the reaction SiH2Cl2* → SiH2Cl* + Cl* on Co/Si-terminated CoSi(100) precovered with 1.3 iPr-amd per nm², 1.56 nm² cell, iPr-amd: N,N'-diisopropylacetamidinate / optB88-vdW//rev-vdW-DF2 (remark: not checked against measurements; it may split as it lands) / reaction energy with each species adsorbed separately -0.26 eV
SiH2Cl2* → SiHCl2* + H* elementary reaction on Si-terminated IrSi ((011) facet, axes b < a < c) with an Ir precoverage of 19.1 per nm², surface cell area 1.57 nm² / RPBE//rev-vdW-DF2 (remark: not checked against measurements; the surface itself rearranges; it may split as it lands; an adsorbed state may be short-lived) / reaction energy with each species adsorbed separately -1.83 eV
vitreous InGaZnO4, reaction Ga-O + CH3OH → Ga-OCH3 + H-O of one molecule with one Ga-O bond, averaged over 3 representative bonds / rev-vdW-DF2 on r2SCAN+rVV10 geometries (remark: the same calculation in r2SCAN+rVV10 missed its lab check on reaction energies; a learned potential made the glass; the search is unsure in glasses with a metal; many such bonds gave no path; at some sites the attacked bond doesn't fully break; at some sites it includes a lasting rearrangement of the glass) / energy of the product minus that of the free molecule plus the empty glass 2.13 eV
pristine (0001) facet of h-La2O3, etch step (*Br)3(*O)2(*OH)2La → the surface without it + LaBr3(g) (LaBr3 leaving; once the site has reacted with 3 HBr), 1.20 nm² surface cell / rev-vdW-DF2//r2SCAN+rVV10 (remark: not checked against measurements; other bonds change too) / ΔE_r for forming the separated products 4.39 eV